DFT results

formula & space group & functional & result \\
\hline
YHO & Pnma, #62 & r2SCAN+U ΔSCF, scaled to measurement & estimated lowest 4f→5d absorption energy of Ce³⁺ 2.49 eV \\
ZnCr(BO3)2 & R-3, #148 & r2SCAN+rVV10 & V/N 8.7 Å³ per atom \\